Computed values

According to DFT (PBEsol), a neutral Ti vacancy (site 1 of 3) in TaTi3Si4 in Pmmm (32-atom cell) has a density of states within about 0.4 eV of the Fermi level of 0.594 states/eV per atom.